Simulation summary

formula  space group  theory  remark  formation energy [eV per atom]
ordered CdS$_{0.5}$Se$_{0.5}$  P4/nmm, No. 129  r²SCAN  doubtful: it includes the strain energy of another functional's geometry  -0.69
Ge$_{4}$PbS$_{5}$  I4/mmm, No. 139  PET-OMat-S (machine-learned potential)  -  -0.24
yttrium aluminum nitride (YAlN$_{2}$)  P4/mmm, No. 123  GGA-PBEsol  -  -1.18
CrB-type GeY  -  GGA-PBE  -  -0.91
lanthanum lutetium tantalum oxide (LaLuTa$_{2}$O$_{8}$)  P2, No. 3  GGA-PBEsol  doubtful: it includes the strain energy of another functional's geometry  -3.31
Pb2Ti2N3F3  Pmmm  GGA-PBE  -  -1.39
CNTa$_{2}$  Pmma, No. 51  PET-OMAD-S (machine-learned potential)  -  -0.94
ZrWTe8  P422  GGA-PBEsol  -  -0.30